Simulation summary

Formula, Space group, Case, Method, Remark, Result
amorphous InGaZnO4 of low density (5.24 g/cm³), -, "Ga atom (with a share of the trapped electrons; neighbours O at 1.90, 1.92 and 1.95 Å; nearest metal Zn at 2.55 Å; 1.58 Å from the defect) at an O vacancy (charge 0; the missing O was bonded to 1 Ga and 2 Zn; nearest metals Ga at 1.6 Å, Zn at 1.7 Å, Zn at 2.1 Å, Zn at 2.9 Å and Ga at 3.0 Å)", HSE06 ΔSCF on r2SCAN geometries, not checked against measurements; a learned potential made the glass; includes a lasting rearrangement of the glass, core-level Ga 2p binding-energy shift (relative to its element's mean in the defect-free film) -0.69 eV
WO₂Cl* on W(110), -, -, rev-vdW-DF2, this method missed its lab check, "adsorption energy (negative if bound) -5.33 eV; formation energy (against W(s), HCl(g), H2O(g) and H2(g)) -3.56 eV"
amorphous In-Zn oxide (In:Zn = 1:3), -, "O atom (of a hydroxyl; neighbours Zn at 1.95 Å (which has 4 O), In at 2.21 Å (6 O), In at 2.21 Å (5 O); H at 1.060 Å; 1.06 Å from the defect) at interstitial H (charge -1; as a hydroxyl; nearest metals Zn at 2.2 Å, In at 2.4 Å, Zn at 2.5 Å, In at 2.6 Å and Zn at 2.6 Å)", r2SCAN ΔSCF, "a learned potential made the glass; it may ionize in a larger cell; metals trap two of the electrons, and in HSE06 such forms are almost never as stable as charge +1; includes a lasting rearrangement of the glass; without the cell's charged background, about 0.2 eV higher per unit of positive charge", core-level O 1s binding-energy shift (relative to its element's mean in the defect-free film) 0.55 eV
In, I4/mmm, "body-centred tetragonal structure, in tension along [001], other stresses relaxed", DFT-r2SCAN, "in r2SCAN the structure is unstable, or nearly so, even before it's strained", true tensile stress (at 15% tensile strain) 2.56 GPa; true tensile stress (at 17.5% tensile strain) 2.93 GPa; true tensile stress (at 20% tensile strain) 3.28 GPa; true tensile stress (at 22.5% tensile strain) 3.61 GPa; true tensile stress (at 25% tensile strain) 3.88 GPa; true tensile stress (at 27.5% tensile strain) 4.12 GPa
reaction AlH(acac)* → AlH* + acac* on Al-terminated RuAl(100), -, acac: acetylacetonate, r2SCAN+rVV10//rev-vdW-DF2, the same calculation in rev-vdW-DF2 missed its lab check; an earlier saddle may be higher; the saddle is mainly another motion than the bond's breaking, activation barrier from the adsorbed reactant 1.80 eV
product complex of the gas-phase abstraction WH2Cp2 + H → WHCp2 + H2, -, multiplicity = 2, r2SCAN-D4//ωB97X-D3(BJ), not checked against measurements; strong spin-orbit coupling is left out, enthalpy at 298 K relative to the separated reactants -128.3 kJ/mol
gaseous Nb(NtBu)F, -, name: (tert-butylimido)fluoroniobium, PBE0-D3(BJ)//ωB97X-D3(BJ), "the singlet is spin-contaminated, so the true gap is probably about twice this", electronic energy of the singlet relative to the triplet 0.23 eV
cubic In₂O₃, -, "vacancy–tin complex (V_In–Sn_In), ground-state configuration along the migration path", DFT-PBEsol, a rival form or path lies close; not checked against measurements, "lowest principal value of the elastic dipole (positive if it expands the crystal) (charge -2, Fermi level at the valence band top) 0.1 eV; middle principal value of the elastic dipole (positive if it expands the crystal) (charge -2, Fermi level at the valence band top) 1.7 eV; highest principal value of the elastic dipole (positive if it expands the crystal) (charge -2, Fermi level at the valence band top) 6.4 eV"
α-Al₂O₃, R3̄c, "interstitial cobalt (Coᵢ), ground-state configuration in each charge state", DFT-r2SCAN, not checked against measurements, "relaxation volume (charge +1, Fermi level at the valence band top) 10.5 Å³; relaxation volume (charge +1, Fermi level at the conduction band bottom) 18.4 Å³"
am-SiO₂ with a surface OH concentration of 4.1 per nm², -, "C atom (in a molecule with no bond to the surface; bonded to H, 2 C and Co; one of 5 alike) of intact adsorbed CoCp(CO)2, surface concentration Γ = 0.69 nm⁻²", r2SCAN+rVV10, "one small patch, and a learned potential made the glass; the surface is metastable, as it has a lower form", bond length C-H 1.08 Å; shortest bond length C-C 1.41 Å; longest bond length C-C 1.44 Å; bond length C-Co 2.09 Å; height above the adsorbate-free surface's top heavy atom -1.1 Å
bare Ru(0001), -, "reaction Hf(MeCp)2Me(OMe) → Hf(MeCp)2(OMe)* + Me* (Hf(MeCp)2Me(OMe) = methoxo(methyl)bis(methylcyclopentadienyl)hafnium) at a full inhibitor layer of 3-hexyne (bound by hexyne → C6H9* + ½ H2; 3.2 per nm²), 1.57 nm² cell, gas at 10 Pa", transition-state theory on rev-vdW-DF2//r2SCAN+rVV10, "not checked against measurements; a product has no bond to the surface, and might desorb; an unconfirmed saddle; the product can fall back, so it assumes a further step that takes 1 s; with estimated vibrations", "log10 of the net rate per site in s⁻¹, ignoring competing reactions (150 °C) -26.6; log10 of the net rate per site in s⁻¹, ignoring competing reactions (250 °C) -22.4; log10 of the net rate per site in s⁻¹, ignoring competing reactions (350 °C) -20.4"
gaseous Mo(CO)2(PMe3), -, name: dicarbonyl(trimethylphosphine)molybdenum, binary-encounter-Bethe (BEB) theory on Hartree-Fock orbitals with an ωB97M-V threshold, not checked against measurements; Hartree-Fock's electronic state may differ from DFT's, peak total electron-impact ionization cross section 24.9 Å²; electron energy at the peak of the ionization cross section 73 eV
rutile TiO2, -, "(110) film at -2% biaxial strain, space group Imma, the ideal rutile cell's axes a ≤ b", r2SCAN+rVV10, not checked against measurements, lattice constant a 4.567 Å; lattice constant b 4.567 Å; lattice constant c 2.892 Å; volume per formula unit 30.13 Å³; largest deviation of a cell angle from 90° 1.9 degrees
"Gd,Ta:Hf₀.₅Zr₀.₅O₂, orthorhombic Pbcn, 3.12% Gd + 3.12% Ta on cation sites", -, "stress-free, Hf₁₅Zr₁₅GdTaO₆₄ SQS supercell, one configuration", HSE06 on r2SCAN+rVV10 geometries, not checked against measurements; 4f levels left out, highest filled level relative to the polar Pca21 phase's (aligned at the anions) -0.35 eV; lowest empty level relative to the polar Pca21 phase's (aligned at the anions) 0.20 eV
Sr₂TiO₄ (Ruddlesden-Popper), -, "biaxially strained (001) film, ε = -1%, space group I4/mmm", r2SCAN+rVV10, not checked against measurements, share of O in the valence band edge 0.97; share of Ti in the conduction band edge 0.95
the first transition state in the aqueous cleavage of the Sn-O bond of Sn(OH)3-OSn(OH)3 (a cluster model of SnO2) by HCl, -, "3 further explicit waters, etchant at 1 mol/L, its parts already together, a path on which the metal first binds the new group; at this point: Sn-Cl forms and H transfer", B3LYP-D4/C-PCM, -, Sn-O distance (bond to the leaving group) 2.150 Å; magnitude of the imaginary frequency 74 cm-1; Sn-Cl distance (forming bond) 3.304 Å; angle between the forming bond and the bond to the leaving group 70 degrees